Computed values

crystal; theory; remark; result
cubic Lu2Ti2O7 (110)/cubic InP (110) stack; r²SCAN+rVV10; -; "work of separation 0.429 J/m²; shortest distance across 1.64 Å; interface dipole -0.746 eV"
trigonal Ag2F (10-10)/tetragonal GeO2 (100) stack; r²SCAN+rVV10; this method failed a lab check: work of separation; work of separation 0.927 J/m²
trigonal ZrS2 (0001)/cubic HfO2 (111) stack; r²SCAN+rVV10; -; "work of separation 0.448 J/m²; shortest distance across 3.26 Å; interface dipole -0.576 eV"
hexagonal WS2 (0001)/hexagonal GaS (0001) stack; r²SCAN+rVV10; -; "work of separation 0.268 J/m²; shortest distance across 3.56 Å; interface dipole 0.0329 eV"